DFT results

At the DFT (PBE) level, trigonal WTaS<sub>2</sub>Te<sub>2</sub> (P3m1, trigonal) (remark: doubtful: it includes the strain energy of another functional's geometry) shows an energy of formation of -0.50 eV per atom.
According to GFN1-xTB (tight binding), monoclinic Ga<sub>3</sub>AlP<sub>3</sub>As (Cm, monoclinic) (+1.5% strain applied along the [010] axis) has a volume of 22.6 Å³ per atom.